Relaxed structures from a DFT study of Ga on Si's site next to interstitial Fe in Si (Fd-3m)

They can include metastable forms and reference structures, such as a clean host or a free molecule. Learned potentials proposed many of the starting structures, and made any amorphous part.

A periodic cell (FeGaSi255, charge +1, net moment 4 μB), relaxed in HSE06:
257
Lattice="-10.8781 10.8781 10.8781 10.8781 -10.8781 10.8781 10.8781 10.8781 -10.8781" pbc="T T T"
Si 10.883 8.164 -8.162
Si 8.158 10.877 -8.16
Si 9.528 6.809 -6.8
Si 5.44 5.443 -5.437
Si 8.158 8.157 -5.442
Si 4.082 4.104 -4.054
Si 9.522 4.079 -4.079
Si 6.798 6.803 -4.079
Si 12.239 6.799 -4.086
Si 9.518 9.52 -4.086
Si 6.786 12.243 -4.092
Si 4.076 14.958 -4.078
Si 5.439 2.72 -2.714
Si 8.151 5.432 -2.725
Si 13.588 5.417 -2.742
Si 2.717 5.454 -2.705
Si 10.863 8.145 -2.723
Si 5.435 8.159 -2.72
Si 2.718 10.877 -2.719
Si 8.136 10.869 -2.742
Si 5.435 13.597 -2.72
Si 2.719 16.31 -2.711
Si 4.079 1.36 -1.358
Si 9.527 1.358 -1.35
Si 1.359 4.079 -1.359
Si 6.797 4.078 -1.355
Si 12.239 4.072 -1.358
Si 4.077 6.808 -1.35
Si 9.508 6.789 -1.363
Si 1.358 9.518 -1.36
Si 6.791 9.52 -1.358
Si 12.233 9.514 -1.381
Si 4.075 12.238 -1.36
Si 1.358 14.953 -1.355
Si 13.642 8.062 -0.06
Si 10.781 10.923 -0.06
Si -0.001 -0.001 0
Si 5.438 -0.001 0
Si 10.882 -0.003 0.006
Si 16.314 -0.001 0.003
Si 2.718 2.719 0
Si 8.157 2.714 0
Si 13.598 2.714 0.001
Si 0 5.438 0
Si 5.433 5.438 0
Si 10.863 5.427 -0.009
Si 8.146 8.144 -0.009
Si 2.716 8.163 0.006
Si 0 10.879 -0.001
Si 5.433 10.879 0.001
Si 2.718 13.595 0.003
Si -0.002 16.315 0.001
Si 2.718 19.036 0
Si 4.078 -1.36 1.358
Si 9.517 -1.361 1.361
Si 14.956 -1.361 1.361
Si 20.395 -1.36 1.358
Si 1.359 1.359 1.358
Si 6.797 1.357 1.36
Si 12.24 1.356 1.363
Si 17.676 1.359 1.359
Si -1.358 4.077 1.359
Si 4.076 4.078 1.36
Si 9.514 4.069 1.364
Si 14.957 4.073 1.359
Si 1.358 6.798 1.361
Si 6.788 6.795 1.364
Si 12.24 6.76 1.359
Si -1.358 9.52 1.359
Si 4.075 9.521 1.363
Si 9.479 9.521 1.359
Si 1.358 12.237 1.361
Si 6.792 12.238 1.359
Si -1.362 14.956 1.36
Si 4.077 14.958 1.359
Si 1.359 17.676 1.359
Si 5.437 -2.718 2.719
Si 10.879 -2.719 2.718
Si 16.316 -2.721 2.719
Si 2.72 0.001 2.717
Si 8.157 -0.001 2.72
Si 13.598 -0.003 2.721
Si 0.001 2.718 2.719
Si 5.434 2.715 2.717
Si 10.878 2.714 2.721
Si 16.319 2.717 2.72
Si -2.715 5.435 2.72
Si 2.718 5.438 2.72
Si 8.139 5.42 2.714
Si 13.61 5.429 2.736
Si 0 8.16 2.718
Si 5.433 8.159 2.721
Si -2.718 10.878 2.719
Si 2.716 10.879 2.721
Si 8.147 10.891 2.736
Si -0.002 13.597 2.719
Si 5.436 13.6 2.72
Si -2.705 16.332 2.718
Si 2.718 16.317 2.718
Si 10.844 8.125 2.752
Si 14.957 -4.078 4.08
Si 1.362 -1.357 4.075
Si 6.797 -1.361 4.079
Si 12.238 -1.361 4.079
Si 17.676 -1.36 4.078
Si -1.362 1.36 4.076
Si 4.077 1.358 4.077
Si 9.517 1.357 4.08
Si 14.954 1.359 4.077
Si 1.358 4.078 4.079
Si 6.787 4.068 4.083
Si 12.234 4.072 4.083
Si -1.361 6.803 4.076
Si 4.075 6.798 4.08
Si 9.48 6.76 4.098
Si 1.358 9.519 4.079
Si 6.791 9.515 4.083
Si 12.21 9.491 4.124
Si -1.36 12.238 4.08
Si 4.078 12.235 4.076
Si -4.055 14.983 4.083
Si 1.359 14.957 4.078
Si 2.719 -2.719 5.433
Si 8.164 -2.718 5.433
Si 13.596 -2.721 5.439
Si 0 0 5.433
Si 5.439 0.003 5.437
Si 10.88 -0.001 5.438
Si 16.311 -0.003 5.433
Si -2.72 2.719 5.435
Si 2.722 2.72 5.437
Si 8.158 2.717 5.438
Si 13.599 2.717 5.441
Si -5.437 5.436 5.443
Si 0.001 5.445 5.433
Si 5.436 5.439 5.438
Si 10.882 5.433 5.447
Si -2.725 8.16 5.435
Si 2.718 8.161 5.438
Si 8.152 8.163 5.447
Si -0.002 10.877 5.439
Si 5.436 10.879 5.441
Si -2.716 13.599 5.441
Si 2.716 13.592 5.433
Si -0.002 16.317 5.437
Si 13.595 8.142 5.452
Si -5.407 10.883 5.473
Si 10.861 10.876 5.452
Si 9.521 -6.8 6.798
Si 6.809 -4.084 6.788
Si 12.237 -4.081 6.797
Si 4.077 -1.361 6.793
Si 9.522 -1.361 6.796
Si 14.954 -1.359 6.798
Si 1.358 1.358 6.793
Si 6.799 1.359 6.798
Si 12.236 1.359 6.799
Si -1.365 4.09 6.788
Si 4.077 4.08 6.798
Si 9.514 4.076 6.802
Si -4.081 6.802 6.798
Si 1.358 6.803 6.796
Si 6.795 6.795 6.802
Si 12.238 6.791 6.813
Si -1.362 9.519 6.797
Si 4.078 9.517 6.799
Si 9.51 9.519 6.813
Si -4.055 12.242 6.824
Si 1.36 12.236 6.798
Si 6.798 12.236 6.8
Si 4.083 14.945 6.786
Si 5.461 -2.706 8.138
Si 0.013 2.742 8.138
Si 8.162 -5.439 8.158
Si 10.878 -2.721 8.156
Si 2.729 0.01 8.159
Si 8.166 0.002 8.152
Si 5.442 2.724 8.154
Si 10.879 2.719 8.159
Si -2.72 5.443 8.158
Si 2.721 5.447 8.152
Si 8.158 5.439 8.161
Si -5.441 8.16 8.158
Si -0.002 8.16 8.156
Si 5.438 8.16 8.159
Si 10.876 8.157 8.163
Si -8.16 10.878 8.162
Si -2.706 10.876 8.173
Si 2.718 10.877 8.159
Si 8.151 10.878 8.167
Si 0 13.595 8.159
Si 5.438 13.594 8.159
Si 4.135 -4.135 9.449
Si -1.415 1.415 9.449
Si 9.52 -9.519 9.518
Si 6.806 -6.806 9.513
Si 9.521 -4.08 9.518
Si 6.813 -1.357 9.514
Si 4.085 1.366 9.517
Si 9.519 1.361 9.518
Si -4.087 4.086 9.513
Si 1.362 4.094 9.514
Si 6.798 4.079 9.52
Si -6.8 6.8 9.518
Si -1.361 6.802 9.518
Si 4.08 6.8 9.518
Si 9.516 6.797 9.521
Si -9.519 9.518 9.52
Si -4.08 9.519 9.519
Si 1.359 9.517 9.518
Si 6.794 9.518 9.523
Si 4.079 12.235 9.518
Si 8.162 -8.162 10.88
Si 5.454 -5.452 10.887
Si 8.163 -2.72 10.878
Si 5.443 -0.002 10.863
Si -2.732 2.735 10.887
Si 2.717 2.724 10.863
Si 8.156 2.716 10.878
Si -5.443 5.443 10.88
Si -0.001 5.444 10.878
Si 5.435 5.437 10.878
Si -2.721 8.159 10.879
Si 2.72 8.159 10.877
Si 8.156 8.157 10.879
Si 6.808 -4.081 12.239
Si 4.098 -1.38 12.206
Fe 1.478 -1.242 12.208
Si 1.339 1.379 12.206
Si 6.797 1.357 12.242
Si -1.362 4.09 12.239
Si 4.076 4.078 12.242
Si -4.082 6.801 12.237
Si 1.361 6.801 12.237
Si 6.797 6.798 12.238
Si 5.436 -2.73 13.593
Si -0.011 2.717 13.593
Si 5.474 2.755 13.599
Si -2.724 5.444 13.599
Si 2.719 5.441 13.597
Ga 2.814 0.095 13.746
Si 6.798 -6.798 14.956
Si 4.082 -4.08 14.965
Si 6.793 -1.355 14.953
Si -1.361 1.363 14.965
Si -4.079 4.079 14.956
Si 1.364 4.074 14.953
Si -6.799 6.798 14.954
Si -1.356 6.798 14.954
Si 4.181 1.462 15.054
Si -2.723 2.723 16.321
Si -5.44 5.439 16.313
Si 0.001 5.435 16.313
Si 2.723 2.752 16.351
Si 4.077 -1.356 17.677
Si 1.363 1.358 17.677
Si 0.001 2.718 19.036

A periodic cell (FeGaSi255, net moment 3 μB), relaxed in HSE06:
257
Lattice="-10.8781 10.8781 10.8781 10.8781 -10.8781 10.8781 10.8781 10.8781 -10.8781" pbc="T T T"
Si 9.518 9.518 -9.519
Si 10.884 8.165 -8.16
Si 8.158 10.877 -8.159
Si 9.529 6.81 -6.799
Si 5.441 5.443 -5.437
Si 10.879 5.439 -5.441
Si 8.158 8.16 -5.441
Si 4.08 4.104 -4.055
Si 9.522 4.079 -4.079
Si 6.798 6.803 -4.079
Si 12.239 6.798 -4.083
Si 9.517 9.52 -4.083
Si 6.791 12.24 -4.087
Si 4.078 14.958 -4.079
Si 5.44 2.722 -2.716
Si 8.154 5.435 -2.723
Si 13.595 5.426 -2.732
Si 2.719 5.455 -2.703
Si 10.869 8.15 -2.726
Si 5.436 8.16 -2.719
Si 2.718 10.877 -2.719
Si 8.145 10.876 -2.732
Si 5.436 13.598 -2.72
Si 2.719 16.312 -2.713
Si 4.078 1.359 -1.361
Si 14.957 1.359 -1.36
Si 6.798 4.079 -1.356
Si 12.239 4.075 -1.361
Si 9.513 6.794 -1.365
Si 14.985 6.766 -1.393
Si 1.358 9.518 -1.36
Si 6.794 9.52 -1.361
Si 4.078 12.238 -1.36
Si 9.485 12.266 -1.393
Si 1.36 14.954 -1.356
Si 9.529 1.359 -1.349
Si 4.078 6.81 -1.349
Si 0 -0.001 -0.001
Si 10.884 -0.002 0.007
Si 16.314 -0.001 0.003
Si 2.718 2.719 -0.002
Si 8.158 2.717 0.002
Si 13.598 2.718 0.001
Si 0 5.437 -0.001
Si 5.436 5.439 0.002
Si 10.869 5.433 -0.009
Si 8.152 8.15 -0.009
Si 13.623 8.113 -0.045
Si 2.717 8.165 0.007
Si -0.002 10.877 0
Si 5.437 10.879 0.001
Si 10.832 10.904 -0.045
Si 2.718 13.595 0.003
Si -0.002 16.315 0.001
Si 4.078 -1.359 1.359
Si 9.518 -1.361 1.36
Si 14.956 -1.361 1.36
Si 1.36 1.359 1.359
Si 6.797 1.357 1.36
Si 12.241 1.358 1.364
Si 17.677 1.359 1.359
Si -1.357 4.076 1.36
Si 4.076 4.078 1.36
Si 9.517 4.075 1.361
Si 14.959 4.076 1.36
Si 1.358 6.799 1.36
Si 6.794 6.798 1.361
Si 12.238 6.765 1.361
Si -1.362 9.519 1.36
Si 4.077 9.522 1.364
Si 9.484 9.519 1.361
Si 1.358 12.237 1.36
Si 6.795 12.24 1.36
Si 4.078 14.958 1.359
Si 1.359 17.677 1.359
Si 5.436 -2.717 2.719
Si 10.878 -2.721 2.719
Si 2.721 0.002 2.718
Si 8.158 -0.001 2.719
Si 13.599 -0.001 2.721
Si 0.002 2.717 2.719
Si 5.435 2.716 2.718
Si 10.879 2.718 2.721
Si 16.319 2.718 2.72
Si -2.713 5.434 2.72
Si 2.718 5.439 2.719
Si 8.145 5.426 2.717
Si 13.608 5.434 2.731
Si 10.832 8.113 2.746
Si -0.002 8.159 2.719
Si 5.437 8.16 2.721
Si 2.718 10.88 2.721
Si 8.153 10.889 2.731
Si -0.002 13.597 2.719
Si 5.437 13.6 2.72
Si -2.704 16.333 2.72
Si 2.718 16.318 2.719
Si 4.079 -4.079 4.078
Si 9.52 -4.08 4.079
Si 14.956 -4.081 4.079
Si 1.363 -1.356 4.078
Si 6.799 -1.36 4.079
Si 12.238 -1.361 4.078
Si 17.675 -1.36 4.077
Si -1.36 1.36 4.078
Si 4.078 1.359 4.079
Si 9.518 1.359 4.079
Si 14.956 1.36 4.079
Si -4.079 4.08 4.079
Si 1.359 4.08 4.079
Si 6.791 4.072 4.081
Si 12.238 4.076 4.081
Si -1.361 6.801 4.079
Si 4.078 6.799 4.079
Si 9.485 6.766 4.108
Si 1.358 9.519 4.078
Si 6.795 9.519 4.081
Si 12.23 9.511 4.087
Si -1.362 12.237 4.079
Si 4.079 12.237 4.079
Si -4.055 14.982 4.081
Si 1.359 14.956 4.077
Si 2.72 -2.718 5.437
Si 8.162 -2.719 5.437
Si 13.596 -2.721 5.438
Si 0.001 0.001 5.437
Si 5.441 0.001 5.438
Si 10.88 -0.001 5.437
Si 16.313 -0.002 5.436
Si -2.721 2.72 5.437
Si 2.72 2.722 5.438
Si 8.157 2.717 5.44
Si 13.598 2.718 5.441
Si -5.439 5.439 5.439
Si 0 5.443 5.437
Si 5.436 5.439 5.44
Si 13.585 8.15 5.435
Si -2.725 8.162 5.435
Si 2.718 8.161 5.437
Si -0.002 10.877 5.438
Si 5.437 10.879 5.441
Si 10.869 10.865 5.435
Si -2.716 13.6 5.441
Si 2.717 13.594 5.436
Si 10.883 5.431 5.451
Si 8.15 8.164 5.451
Si -5.408 10.886 5.471
Si 6.803 -4.082 6.794
Si 12.237 -4.081 6.798
Si 4.08 -1.36 6.796
Si 9.522 -1.359 6.796
Si 14.955 -1.36 6.798
Si 1.359 1.361 6.796
Si 6.799 1.359 6.8
Si 12.237 1.359 6.8
Si -1.363 4.084 6.794
Si 4.078 4.08 6.8
Si 9.515 4.074 6.804
Si -4.081 6.801 6.798
Si 1.36 6.803 6.796
Si 6.793 6.796 6.804
Si 12.242 6.794 6.808
Si -1.362 9.518 6.798
Si 4.078 9.518 6.8
Si 9.513 9.523 6.808
Si -4.055 12.239 6.824
Si 1.359 12.236 6.798
Si 6.799 12.237 6.799
Si 4.081 14.95 6.791
Si 8.161 -5.44 8.158
Si 5.45 -2.714 8.15
Si 10.878 -2.721 8.157
Si 2.73 0.011 8.153
Si 8.165 0 8.154
Si 0.005 2.731 8.15
Si 5.439 2.72 8.159
Si 10.878 2.717 8.162
Si -2.721 5.442 8.158
Si 2.719 5.446 8.154
Si 8.157 5.438 8.162
Si -5.444 8.162 8.154
Si -0.002 8.159 8.157
Si 5.436 8.159 8.162
Si 10.877 8.158 8.16
Si -2.704 10.878 8.175
Si 2.718 10.877 8.159
Si 8.153 10.878 8.166
Si 0.001 13.595 8.159
Si 5.439 13.596 8.158
Si 9.52 -9.519 9.518
Si 6.803 -6.804 9.516
Si 12.237 -6.8 9.517
Si 9.519 -4.079 9.518
Si 1.36 -1.359 9.484
Si 6.808 -1.355 9.514
Si 4.081 1.362 9.522
Si 9.517 1.36 9.521
Si -4.085 4.084 9.516
Si 1.364 4.089 9.514
Si 6.797 4.078 9.521
Si -6.8 6.801 9.518
Si -1.361 6.8 9.518
Si 4.079 6.798 9.521
Si 9.518 6.799 9.52
Si -9.519 9.519 9.517
Si -4.081 9.518 9.517
Si 1.359 9.517 9.518
Si 6.795 9.519 9.522
Si 8.162 -8.161 10.879
Si 5.45 -5.447 10.884
Si 8.159 -2.72 10.878
Si 5.435 -0.013 10.87
Si -2.728 2.731 10.884
Si 2.706 2.716 10.87
Si 8.153 2.715 10.881
Si -5.442 5.443 10.879
Si -0.001 5.44 10.878
Si 5.434 5.434 10.881
Si -8.16 8.159 10.877
Si -2.722 8.159 10.877
Si 2.718 8.157 10.879
Si 8.156 8.158 10.879
Si -5.441 10.877 10.876
Si 6.808 -4.084 12.243
Si 4.087 -1.368 12.23
Si 1.351 1.368 12.23
Si 6.789 1.354 12.239
Si -1.365 4.089 12.243
Si 4.073 4.07 12.239
Si 9.516 4.078 12.238
Si -4.083 6.803 12.238
Si 1.359 6.798 12.238
Si 6.797 6.797 12.238
Fe 1.393 -1.326 12.273
Si 5.435 -2.728 13.585
Si 8.155 -0.001 13.597
Si -0.009 2.716 13.585
Si 5.47 2.751 13.606
Si -2.725 5.446 13.598
Si 2.718 5.436 13.597
Si 5.438 8.157 13.597
Ga 2.83 0.111 13.708
Si 4.081 -4.076 14.96
Si 6.789 -1.358 14.952
Si -1.357 1.362 14.96
Si -4.079 4.08 14.957
Si 1.361 4.07 14.952
Si 4.173 1.454 15.052
Si -2.72 2.72 16.318
Si 2.727 2.751 16.349
Si -5.439 5.439 16.315
Si 0.003 5.434 16.313
Si 4.073 -1.358 17.668
Si 1.361 1.354 17.668
Si -1.358 4.078 17.676
Si 2.719 -0.001 19.034
Si 0.002 2.715 19.032

A periodic cell (FeGaSi255, charge +1, net moment 4 μB), relaxed in DD-r2SCAN (8.5% exact exchange):
257
Lattice="-10.8755 10.8755 10.8755 10.8755 -10.8755 10.8755 10.8755 10.8755 -10.8755" pbc="T T T"
Si 9.515 9.516 -9.516
Si 10.88 8.162 -8.159
Si 8.156 10.875 -8.157
Si 9.525 6.806 -6.798
Si 6.797 9.516 -6.797
Si 5.439 5.442 -5.435
Si 10.874 5.439 -5.439
Si 8.157 8.156 -5.439
Si 4.081 4.1 -4.056
Si 9.519 4.078 -4.077
Si 6.797 6.801 -4.077
Si 12.236 6.799 -4.083
Si 4.076 9.517 -4.078
Si 9.517 9.518 -4.083
Si 6.787 12.24 -4.088
Si 4.076 14.954 -4.076
Si 5.438 2.72 -2.713
Si 10.875 2.716 -2.718
Si 16.312 2.717 -2.717
Si 8.149 5.431 -2.723
Si 13.585 5.42 -2.737
Si 2.717 5.451 -2.705
Si 10.863 8.145 -2.718
Si 5.435 8.157 -2.718
Si 2.718 10.875 -2.718
Si 8.138 10.867 -2.737
Si 5.435 13.594 -2.717
Si 2.719 16.307 -2.71
Si 4.078 1.36 -1.357
Si 9.524 1.358 -1.351
Si 14.954 1.357 -1.359
Si 1.359 4.079 -1.358
Si 6.795 4.077 -1.354
Si 12.236 4.072 -1.357
Si 4.076 6.806 -1.351
Si 9.506 6.788 -1.361
Si 1.359 9.516 -1.359
Si 6.79 9.518 -1.357
Si 12.233 9.514 -1.375
Si 4.075 12.235 -1.359
Si 1.359 14.951 -1.354
Si -0.001 0 0.001
Si 5.437 -0.001 0
Si 10.879 -0.002 0.006
Si 16.311 -0.001 0.004
Si 2.717 2.719 0.001
Si 8.155 2.714 0
Si 13.595 2.714 0.002
Si 0 5.437 0.002
Si 5.433 5.437 0
Si 10.86 5.426 -0.007
Si 8.144 8.142 -0.007
Si 13.629 8.067 -0.048
Si 2.716 8.161 0.006
Si 0 10.877 -0.001
Si 5.432 10.876 0.002
Si 10.785 10.91 -0.048
Si 2.718 13.593 0.004
Si -0.001 16.311 0.001
Si 4.078 -1.36 1.359
Si 9.515 -1.36 1.361
Si 14.953 -1.36 1.362
Si 1.358 1.359 1.359
Si 6.796 1.357 1.361
Si 12.237 1.356 1.363
Si 17.673 1.359 1.36
Si -1.358 4.078 1.36
Si 4.075 4.078 1.361
Si 9.511 4.069 1.364
Si 14.953 4.073 1.36
Si 1.358 6.797 1.362
Si 6.787 6.793 1.364
Si 12.238 6.758 1.36
Si -1.358 9.519 1.36
Si 4.075 9.519 1.363
Si 9.476 9.519 1.36
Si 1.358 12.235 1.362
Si 6.791 12.235 1.36
Si -1.361 14.953 1.361
Si 4.077 14.954 1.36
Si 1.359 17.672 1.359
Si 5.437 -2.718 2.719
Si 10.877 -2.718 2.718
Si 16.313 -2.72 2.72
Si 2.72 0.002 2.717
Si 8.156 -0.001 2.72
Si 13.595 -0.002 2.721
Si 0.001 2.719 2.719
Si 5.435 2.716 2.717
Si 10.876 2.714 2.721
Si 16.315 2.717 2.721
Si -2.716 5.436 2.721
Si 2.718 5.437 2.72
Si 8.141 5.423 2.715
Si 13.606 5.428 2.736
Si 10.854 8.136 2.742
Si 0 8.159 2.718
Si 5.432 8.158 2.721
Si -2.718 10.876 2.719
Si 2.716 10.877 2.721
Si 8.146 10.888 2.736
Si -0.002 13.595 2.72
Si 5.435 13.597 2.721
Si -2.706 16.327 2.718
Si 2.717 16.314 2.719
Si 14.954 -4.077 4.08
Si 1.362 -1.356 4.075
Si 6.796 -1.36 4.079
Si 12.235 -1.36 4.079
Si -1.36 1.36 4.076
Si 4.078 1.359 4.076
Si 9.515 1.357 4.08
Si 14.952 1.36 4.077
Si -4.079 4.08 4.078
Si 1.358 4.078 4.079
Si 6.789 4.07 4.082
Si 12.232 4.072 4.083
Si -1.361 6.802 4.076
Si 4.075 6.797 4.08
Si 9.487 6.769 4.09
Si 1.358 9.517 4.079
Si 6.79 9.513 4.083
Si 12.211 9.493 4.122
Si -1.359 12.236 4.08
Si 4.078 12.234 4.077
Si -4.056 14.976 4.082
Si 1.359 14.954 4.078
Si 5.437 -5.437 5.435
Si 2.718 -2.717 5.434
Si 8.162 -2.717 5.433
Si 13.594 -2.72 5.439
Si 0.001 0 5.434
Si 5.438 0.004 5.436
Si 10.877 0 5.437
Si 16.309 -0.003 5.434
Si -2.719 2.719 5.435
Si 2.722 2.72 5.436
Si 8.157 2.718 5.437
Si 13.596 2.716 5.441
Si -5.435 5.435 5.443
Si 0.001 5.444 5.433
Si 5.436 5.439 5.437
Si 10.879 5.435 5.444
Si -2.724 8.158 5.434
Si 2.718 8.159 5.437
Si 8.153 8.161 5.444
Si -0.001 10.875 5.439
Si 5.435 10.878 5.441
Si -2.715 13.596 5.44
Si 2.716 13.59 5.434
Si 13.592 8.142 5.451
Si -5.41 10.88 5.468
Si 10.86 10.874 5.451
Si 9.519 -6.797 6.798
Si 6.807 -4.082 6.788
Si 12.235 -4.08 6.796
Si 4.076 -1.359 6.792
Si 9.52 -1.36 6.795
Si 1.359 1.358 6.792
Si 6.799 1.359 6.797
Si 12.234 1.359 6.799
Si -1.364 4.089 6.788
Si 4.078 4.08 6.797
Si 9.513 4.077 6.799
Si -4.079 6.801 6.798
Si 1.359 6.801 6.795
Si 6.796 6.795 6.799
Si 12.235 6.79 6.811
Si -6.799 9.52 6.798
Si -1.362 9.517 6.796
Si 4.077 9.516 6.799
Si 9.508 9.517 6.811
Si -4.057 12.239 6.82
Si 1.36 12.233 6.798
Si 6.797 12.234 6.799
Si 4.083 14.944 6.788
Si 5.458 -2.704 8.138
Si 0.015 2.74 8.138
Si 10.877 -8.157 8.157
Si 8.16 -5.437 8.158
Si 10.876 -2.72 8.155
Si 2.728 0.01 8.159
Si 8.164 0.004 8.152
Si 5.443 2.724 8.152
Si 10.877 2.72 8.157
Si -2.718 5.442 8.158
Si 2.722 5.446 8.152
Si 8.157 5.439 8.159
Si -5.439 8.159 8.157
Si -0.001 8.158 8.155
Si 5.439 8.159 8.157
Si 10.874 8.156 8.162
Si -8.157 10.875 8.16
Si -2.707 10.874 8.17
Si 2.718 10.875 8.158
Si 8.15 10.876 8.166
Si 9.517 -9.516 9.517
Si 6.803 -6.802 9.512
Si 4.129 -4.124 9.454
Si 9.519 -4.078 9.517
Si 6.811 -1.356 9.513
Si -1.405 1.411 9.454
Si 4.086 1.367 9.514
Si 9.518 1.362 9.516
Si -4.084 4.084 9.512
Si 1.363 4.093 9.513
Si 6.797 4.079 9.518
Si -6.798 6.799 9.517
Si -1.36 6.8 9.517
Si 4.08 6.799 9.516
Si 9.515 6.797 9.519
Si -9.517 9.516 9.518
Si -4.078 9.516 9.518
Si 1.359 9.516 9.517
Si 6.793 9.516 9.521
Si 8.159 -8.158 10.878
Si 5.45 -5.447 10.886
Si 8.161 -2.718 10.876
Si 5.44 -0.001 10.862
Si -2.728 2.732 10.886
Si 2.718 2.722 10.862
Si 8.155 2.717 10.875
Si -5.44 5.441 10.878
Si 0.001 5.443 10.876
Si 5.435 5.436 10.875
Si -8.157 8.156 10.877
Si -2.72 8.157 10.877
Si 2.72 8.157 10.875
Si 8.154 8.156 10.877
Si 6.804 -4.077 12.237
Si 4.089 -1.373 12.205
Fe 1.478 -1.24 12.189
Si 1.345 1.371 12.205
Si 6.796 1.357 12.239
Si -1.359 4.086 12.237
Si 4.076 4.078 12.239
Si -4.079 6.799 12.235
Si 1.361 6.8 12.235
Si 6.796 6.796 12.236
Si 5.429 -2.725 13.59
Si -0.007 2.711 13.59
Si 5.469 2.75 13.596
Si -2.721 5.442 13.596
Si 2.718 5.439 13.595
Ga 2.8 0.082 13.736
Si 6.791 -1.354 14.95
Si 1.365 4.073 14.95
Si 4.08 -4.078 14.962
Si -1.36 1.362 14.962
Si 4.168 1.45 15.037
Si -4.078 4.079 14.953
Si -6.797 6.797 14.952
Si -1.355 6.797 14.952
Si -2.722 2.722 16.318
Si 2.723 2.747 16.343
Si 0.001 5.433 16.309
Si 1.362 1.358 17.674
